Simulation summary

Au on the Ag site (site 1 of 3) in Ag5 In3 [Cmmm] (1/20 substitution) was studied in MACE-MPA-0 (machine-learned potential), where its ΔE_sub equals -0.22 eV.

Hf on the Zr site in As1 Na1 Te2 Zr2 [R-3m] (1/8 substitution) was studied in HSE06, where its ΔE_sub equals 0.39 eV.